| Crystal | Symmetry | Case | Theory | Remark | Result |
|---|---|---|---|---|---|
| amorphous oxide with a metal composition of In:Ga:Zn = 1:3:2 | - | Ga atom (bonded to 4 O at 1.81 to 1.87 Å), defect-free, melt-quenched sample 2 | HSE06 on r2SCAN geometries | such values missed their lab check; a learned potential made the glass | C_Q(⁷¹Ga) 14.9 MHz |
| a-In$_{2}$O$_{3}$ | - | In atom (bonded to 4 O; 2.96 Å from the defect) at an O vacancy (charge +2; the missing O was bonded to 4 In; nearest metals In at 2.1 Å, In at 2.2 Å, In at 2.9 Å, In at 3.0 Å and In at 3.9 Å) | r2SCAN | not checked against measurements; a learned potential made the glass; without the cell's charged background, about 0.2 eV higher per unit of positive charge; with the core hole its sign may differ | In 1s BE shift (initial state only) vs. mean In BE of the defect-free film 0.44 eV; In 1s binding energy shift in the initial-state approximation, relative to the same atom without the defect 0.08 eV |
| amorphous Si$_{3}$N$_{4}$ substrate covered with NH$_{2}$ at 4.3 per nm² and NH at 4.3 per nm² | - | etch step (*N)2(*NH)Si(NH2) + HCl(g) → (*N)2(*NH)SiCl + NH3(g) (HCl replacing NH2), reaction site: Si, initial bonds to N: 1.71, 1.71, 1.81 and 1.85 Å, bond broken: 1.71 Å, cell area: 1.16 nm² | HSE06-D3(BJ)//r2SCAN+rVV10 | its edge-sharing tetrahedra may be unusually reactive; one patch of a glass that a learned potential made; one site of one small amorphous model; the surface is metastable, as it has a lower form | calculated E$_{LUMO}$ − E$_{HOMO}$ of the reacted thin slab (surface states counted, any gas product removed) 4.54 eV; top of the slab's occupied states relative to vacuum at the end of the step, with any evolved gas removed -5.49 eV; position of the slab's lowest empty electronic level after the step and loss of any gaseous product (vacuum level set to zero) -0.95 eV |
| reaction Al(N(CH3)2)2(Cp)* → Al(N(CH3)2)(Cp)* + N(CH3)2* on Al-terminated RuAl(100) | - | - | RPBE//rev-vdW-DF2 | this method puts whole depositions too far uphill | reaction energy with each species adsorbed separately 0.13 eV |
| oxygen vacancy in amorphous In–Zn–O (In:Zn = 5:1) | - | sample-averaged | HSE06 | a learned potential made the glass; not checked against measurements; the RPA puts such levels lower in energy; some of its traps are shallow in r2SCAN, and may ionise in a larger cell | depth of the thermodynamic transition level ε(+2/0) below the CBM, using the most stable site for each charge -0.64 eV |
| MoF on Si-terminated Mo$_{3}$Si(110) | - | - | rev-vdW-DF2 | - | shortest Mo(adsorbate)–Mo(surface) bond length 2.46 Å; d(Mo_ads–Si_surf), shortest 2.54 Å; intramolecular Mo–F bond length of the adsorbed species 1.90 Å |
| Al$_{3}$Ni$_{5}$ | Cmmm | exchange of a host Al atom with a neighboring Al vacancy, Al(2b) → Al(4j) jump, 2.78 Å, fractional vector (0, -0.28, 0.5), a < b | RPBE + a wind-force scattering model | the same calculation in r2SCAN missed its lab check; the calculated sign isn't robust; its sign is often wrong in transition metals | wind effective charge–resistivity product K for current along the hop direction (negative if the atom is pushed with the electrons) 25 uOhm cm |
| Zr-substituted anatase TiO$_{2}$ (1 Zr on Ti sites per 8 formula units) | - | (001) film at +2% biaxial strain, space group P2, the ideal anatase cell's axes a ≤ b | LDA | not checked against measurements; the cell is polar, so this may be a frozen ferroelectric's response; includes local shifts around the defects | ionic polarisation using formal charges 2.1 μC/cm2 |
| an extra Sn atom in amorphous W2C | - | relaxed from the largest voids, mean over sites | PBEsol on r2SCAN geometries | the same calculation in r2SCAN missed its lab check; a learned potential made the glass; single hops understate the barrier to diffusion | E$_{m}$ of the easiest single hop 3.26 eV; transition-state solution energy for the easiest hop, relative to bulk tin 5.36 eV |
| the gas-phase reaction Y(Me-amd)3 + H2O → Y(OH)(Me-amd)2 + HMe-amd | - | Me-amd: N,N'-dimethylacetamidinato | transition-state theory on r2SCAN-D4//PBE0-D3(BJ) | not checked against measurements; the saddle lies below the separated products; the reactants first form a complex; the barrier from the reactants' complex may be much higher | common logarithm of the pseudo-unimolecular rate constant in s⁻¹ at 400 °C with the co-reactant at 100 Pa 6.7 |
| hexagonal SiC (4H, P6₃mc) containing 7.6×10²⁰ Al atoms/cm³ in place of 1.56% of the Si atoms | - | neutral dopant in a periodic supercell, hexagonal site with 4 C neighbors, undoped r2SCAN lattice parameters, 3m site symmetry, without SOC | r2SCAN | not checked against measurements; another form is close in energy, and other methods may prefer it | root-mean-square matrix element for hole scattering by dopants, multiplied by the cell volume, at wavevector transfer 0.59 Å⁻¹ and 0.14 eV from the band edge 77 eV Å³ |
| aqueous conversion of [Hg(NH3)(OH)(H2O)2]⁺ (distorted seesaw, singlet) to [Hg(NH3)(OH)(H2O)]⁺ (T-shaped, singlet) | - | liquid water as the balancing species | PBE0-D3(BJ)/SMD//B3LYP-D4 with no outer waters | not checked against measurements | standard-state Gibbs free energy change (25 °C) -6.0 kJ mol⁻¹ |